First-principles data

LAK on r2SCAN geometries run on amorphous In-Zn oxide (In:Zn = 1:5), O atom (bonded to 4 Zn; 2.59 Å from the defect) at interstitial H (charge -1; as a hydroxyl; nearest metals Zn at 2.4 Å, Zn at 2.4 Å, Zn at 2.6 Å, Zn at 2.8 Å and Zn at 2.9 Å) (remark: such values missed their lab check; a learned potential made the glass; it may ionize in a larger cell; metals trap two of the electrons, and in HSE06 such forms are almost never as stable as charge +1; includes a lasting rearrangement of the glass) finished: electric quadrupole coupling constant C_Q of the O-17 nucleus = 2.59 MHz
LAK on r2SCAN geometries run on amorphous In-Ga-Zn-O (In:Ga:Zn = 2:1:1), O atom (bonded to 1 In and 3 Zn at 1.88 to 2.30 Å), non-defective cell, melt-quench realization 6 (remark: such values missed their lab check; a learned potential made the glass) finished: electric quadrupole coupling constant C_Q of the O-17 nucleus = -1.46 MHz
HSE06 on r2SCAN geometries run on amorphous In-Ga-Zn-O (In:Ga:Zn = 1:1:2), O atom (bonded to 2 In and 2 Zn; 2.34 Å from the defect) at an O vacancy holding two H (charge 0; as two H on metals; the missing O was bonded to 3 In and 1 Zn; nearest metals In at 2.1 Å, Zn at 2.3 Å, In at 2.5 Å, In at 2.6 Å and Zn at 3.4 Å) (remark: such values missed their lab check; a learned potential made the glass; includes a lasting rearrangement of the glass) finished: electric quadrupole coupling constant C_Q of the O-17 nucleus = 2.79 MHz
LAK on r2SCAN geometries run on amorphous InGaZnO4, O atom (bonded to 1 In, 1 Ga and 2 Zn at 1.92 to 2.26 Å), non-defective cell, melt-quench realization 7 (remark: such values missed their lab check; a learned potential made the glass) finished: electric quadrupole coupling constant C_Q of the O-17 nucleus = -1.23 MHz
HSE06 on r2SCAN geometries run on amorphous In-Ga-Zn oxide (In:Ga:Zn = 1:3:2), O atom (bonded to 2 In and 2 Zn; 3.28 Å from the defect) at interstitial H (charge +1; as a hydroxyl; nearest metals Zn at 2.4 Å, Zn at 2.5 Å, In at 2.6 Å, Zn at 2.7 Å and Zn at 3.0 Å) (remark: such values missed their lab check; a learned potential made the glass) finished: electric quadrupole coupling constant C_Q of the O-17 nucleus = 3.20 MHz
LAK on r2SCAN geometries run on amorphous In-Ga-Zn-O (In:Ga:Zn = 2:1:3), O atom (bonded to 2 In and 2 Zn at 1.98 to 2.21 Å) (the lower in coupling of 2 such), non-defective cell, melt-quench realization 2 (remark: such values missed their lab check; a learned potential made the glass) finished: electric quadrupole coupling constant C_Q of the O-17 nucleus = -2.12 MHz
r2SCAN meta-GGA run on amorphous In-Zn mixed oxide with a molar In-to-Zn ratio of 5:1, O atom (bonded to 3 In and 1 Zn at 1.99 to 2.23 Å), non-defective cell, melt-quench realization 2 (remark: such values missed their lab check; a learned potential made the glass) finished: electric quadrupole coupling constant C_Q of the O-17 nucleus = 2.45 MHz, asymmetry ηQ of the quadrupole coupling tensor = 0.40
HSE06 on r2SCAN geometries run on amorphous In-Ga-Zn oxide (In:Ga:Zn = 2:2:1), O atom (bonded to 2 In and 1 Ga; 3.39 Å from the defect) at interstitial H (charge -1; as a hydroxyl; nearest metals Ga at 2.7 Å, Zn at 2.7 Å, In at 2.9 Å, In at 2.9 Å and In at 3.1 Å) (remark: such values missed their lab check; a learned potential made the glass; metals trap two of the electrons, and in HSE06 such forms are almost never as stable as charge +1) finished: electric quadrupole coupling constant C_Q of the O-17 nucleus = 6.20 MHz
LAK on r2SCAN geometries run on amorphous In-Ga-Zn oxide (In:Ga:Zn = 1:4:1), O atom (bonded to 2 Ga and 1 Zn; 2.91 Å from the defect) at an O vacancy holding two H (charge +2; as one H on metal and a hydroxyl; the missing O was bonded to 3 Ga; nearest metals Ga at 1.8 Å, Ga at 2.4 Å, Ga at 2.8 Å, Ga at 2.9 Å and Ga at 3.1 Å) (remark: such values missed their lab check; a learned potential made the glass; the sign means little, as η is near 1) finished: electric quadrupole coupling constant C_Q of the O-17 nucleus = 3.64 MHz
HSE06 on r2SCAN geometries run on amorphous Ga2O3, O atom (bonded to 3 Ga; 3.73 Å from the defect) at interstitial H (charge +1; as a hydroxyl; nearest metals Ga at 2.3 Å, Ga at 2.4 Å, Ga at 2.4 Å, Ga at 2.8 Å and Ga at 3.0 Å) (remark: such values missed their lab check; a learned potential made the glass) finished: electric quadrupole coupling constant C_Q of the O-17 nucleus = 4.10 MHz
r2SCAN meta-GGA run on amorphous In-Ga-Zn-O (In:Ga:Zn = 3:1:1), O atom (neighbours Ga at 1.82 Å (which has 4 O), Zn at 1.94 Å (4 O), In at 2.13 Å (5 O); 2.5 Å from the defect) at interstitial H (charge -1; as H on metal; nearest metals Zn at 1.7 Å, In at 1.9 Å, Zn at 2.5 Å, Ga at 3.0 Å and In at 3.1 Å) (remark: such values missed their lab check; a learned potential made the glass; usually not the lowest form at this charge) finished: electric quadrupole coupling constant C_Q of the O-17 nucleus = 4.98 MHz, asymmetry ηQ of the quadrupole coupling tensor = 0.16
HSE06 on r2SCAN geometries run on amorphous In-Ga-Zn-O (In:Ga:Zn = 2:1:2), O atom (bonded to 3 In; 3.06 Å from the defect) at an O vacancy (charge 0; the missing O was bonded to 3 In and 1 Ga; nearest metals Ga at 1.6 Å, In at 1.9 Å, In at 2.4 Å, In at 2.4 Å and Ga at 3.5 Å) (remark: such values missed their lab check; a learned potential made the glass) finished: electric quadrupole coupling constant C_Q of the O-17 nucleus = 5.84 MHz
HSE06 on r2SCAN geometries run on amorphous In-Ga-Zn-O (In:Ga:Zn = 3:1:2), O atom (bonded to 3 In and 1 Ga at 2.13 to 2.38 Å), non-defective cell, melt-quench realization 2 (remark: such values missed their lab check; a learned potential made the glass) finished: electric quadrupole coupling constant C_Q of the O-17 nucleus = 3.60 MHz
LAK on r2SCAN geometries run on amorphous In-Ga-Zn-O (In:Ga:Zn = 5:1:3), O atom (bonded to 4 In; 3.73 Å from the defect) at an O vacancy holding two H (charge +2; as one H on metal and a hydroxyl; the missing O was bonded to 3 In and 1 Zn; nearest metals In at 2.0 Å, In at 2.5 Å, In at 2.6 Å, Zn at 2.6 Å and In at 3.6 Å) (remark: such values missed their lab check; a learned potential made the glass) finished: electric quadrupole coupling constant C_Q of the O-17 nucleus = 2.24 MHz
r2SCAN meta-GGA run on amorphous In-Zn mixed oxide with a molar In-to-Zn ratio of 1:1, O atom (bonded to 2 In and 2 Zn at 1.97 to 2.23 Å), non-defective cell, melt-quench realization 4 (remark: such values missed their lab check; a learned potential made the glass) finished: electric quadrupole coupling constant C_Q of the O-17 nucleus = -2.09 MHz, asymmetry ηQ of the quadrupole coupling tensor = 0.07
HSE06 on r2SCAN geometries run on amorphous In-Ga-Zn-O (In:Ga:Zn = 1:1:4), O atom (bonded to 1 In, 1 Ga and 2 Zn; 3.03 Å from the defect) at an O vacancy (charge +2; the missing O was bonded to 1 Ga and 3 Zn; nearest metals Zn at 2.2 Å, Zn at 2.4 Å, Ga at 2.4 Å, Zn at 2.6 Å and Ga at 3.1 Å) (remark: such values missed their lab check; a learned potential made the glass) finished: electric quadrupole coupling constant C_Q of the O-17 nucleus = -1.28 MHz
r2SCAN meta-GGA run on amorphous In-Ga-Zn-O (In:Ga:Zn = 1:2:1), O atom (bonded to 2 Ga and 1 Zn; 2.96 Å from the defect) at an O vacancy holding two H (charge 0; as two H on metals; the missing O was bonded to 1 Ga and 3 Zn; nearest metals Zn at 1.7 Å, Zn at 1.9 Å, Zn at 1.9 Å, Ga at 2.4 Å and In at 3.5 Å) (remark: such values missed their lab check; a learned potential made the glass; includes a lasting rearrangement of the glass) finished: electric quadrupole coupling constant C_Q of the O-17 nucleus = 5.42 MHz, asymmetry ηQ of the quadrupole coupling tensor = 0.65
r2SCAN with semicore states run on amorphous Ga-Zn mixed oxide with a molar Ga-to-Zn ratio of 1:1, O atom (bonded to 1 Ga and 2 Zn at 1.79 to 1.95 Å), non-defective cell, melt-quench realization 2 (remark: such values missed their lab check; a learned potential made the glass; the sign means little, as η is near 1) finished: electric quadrupole coupling constant C_Q of the O-17 nucleus = -4.74 MHz
r2SCAN meta-GGA run on amorphous In-Ga-Zn-O (In:Ga:Zn = 4:2:3), O atom (bonded to 1 In, 1 Ga and 1 Zn at 1.95 to 2.10 Å), non-defective cell, melt-quench realization 2 (remark: such values missed their lab check; a learned potential made the glass) finished: electric quadrupole coupling constant C_Q of the O-17 nucleus = 5.18 MHz, asymmetry ηQ of the quadrupole coupling tensor = 0.67
r2SCAN meta-GGA run on amorphous In-Ga-Zn-O (In:Ga:Zn = 1:3:6), O atom (bonded to 1 In and 3 Zn; 3.13 Å from the defect) at an O vacancy holding one H (charge -1; as H on metal; the missing O was bonded to 1 Ga and 3 Zn; nearest metals Ga at 1.8 Å, Zn at 1.9 Å, Zn at 2.2 Å, Zn at 2.6 Å and Zn at 3.3 Å) (remark: such values missed their lab check; a learned potential made the glass; metals trap two of the electrons, and in HSE06 such forms are almost never as stable as charge +1) finished: electric quadrupole coupling constant C_Q of the O-17 nucleus = -2.27 MHz, asymmetry ηQ of the quadrupole coupling tensor = 0.88
HSE06 on r2SCAN geometries run on amorphous In-Ga-Zn-O (In:Ga:Zn = 3:2:1), O atom (bonded to 2 In and 2 Ga at 1.90 to 2.41 Å), non-defective cell, melt-quench realization 1 (remark: such values missed their lab check; a learned potential made the glass) finished: electric quadrupole coupling constant C_Q of the O-17 nucleus = 3.69 MHz
r2SCAN meta-GGA run on amorphous In-Ga oxide (In:Ga = 1:5), O atom (bonded to 3 Ga at 1.86 to 1.90 Å), defect-free, quenched sample 2 (remark: such values missed their lab check; a learned potential made the glass) finished: electric quadrupole coupling constant C_Q of the O-17 nucleus = 4.74 MHz, asymmetry ηQ of the quadrupole coupling tensor = 0.26
r2SCAN meta-GGA run on amorphous In-Ga-Zn-O (In:Ga:Zn = 5:1:6), O atom (bonded to 2 In and 1 Ga at 1.84 to 2.14 Å), non-defective cell, melt-quench realization 4 (remark: such values missed their lab check; a learned potential made the glass) finished: electric quadrupole coupling constant C_Q of the O-17 nucleus = 4.81 MHz, asymmetry ηQ of the quadrupole coupling tensor = 0.69
r2SCAN meta-GGA run on amorphous In-Ga mixed oxide with a molar In-to-Ga ratio of 3:1, O atom (bonded to 3 In; 2.65 Å from the defect) at interstitial H (charge -1; as a hydroxyl; nearest metals In at 2.6 Å, In at 2.6 Å, In at 3.2 Å, Ga at 3.2 Å and In at 3.3 Å) (remark: such values missed their lab check; a learned potential made the glass; it may ionize in a larger cell; metals trap two of the electrons, and in HSE06 such forms are almost never as stable as charge +1) finished: electric quadrupole coupling constant C_Q of the O-17 nucleus = 2.92 MHz, asymmetry ηQ of the quadrupole coupling tensor = 0.32